First-principles data

CH3C(O)CHCHCHCHCH* + O* -> CH2C(O)CHCHCHCHCH* + OH* on Mo (110); harmonic transition-state theory on RPBE//rev-vdW-DF2 (remark: the barrier may be too low, as DFT didn't follow the whole path); log10 k_fwd (s⁻¹ per site, unit coverages) at 200 °C -2.3; log10 k_fwd (s⁻¹ per site, unit coverages) at 300 °C 0.3; log10 k_fwd (s⁻¹ per site, unit coverages) at 400 °C 2.1; log10(k_rev/s⁻¹) at 300 °C, per site at unit coverages 6.5
dissociation of adsorbed CO into C and O adatoms on Ru(0001) at an initial O coverage of 11.8 nm⁻², surface cell area 1.02 nm²; harmonic transition-state theory on RPBE//rev-vdW-DF2; log10 of the rate constant of the forward reaction in s⁻¹ at 200 °C -33.1; log10 of the rate constant of the forward reaction in s⁻¹ at 300 °C -25.3; log10 of the rate constant of the forward reaction in s⁻¹ at 400 °C -19.8; log10(k_rev/s⁻¹) at 300 °C, per site at unit coverages -2.5; log10 of the probability of reaction per impinging gas molecule at 300 °C, provided the layer does not block it -31.1